At the r2SCAN level, monoclinic La3Zn4Sn2 (C2/m, #12) shows an average distance from the Zn site to its 3 nearest neighbors of 2.652 Å.

At the r2SCAN+rVV10 level, SnZn7Se4Te4 (Pm) shows an average distance from the Zn site to its 3 nearest neighbors of 2.674 Å.

According to r2SCAN, monoclinic La3Zn2Ga2 (C2/m, #12) has an average distance from the Zn site to its 3 nearest neighbors of 2.629 Å.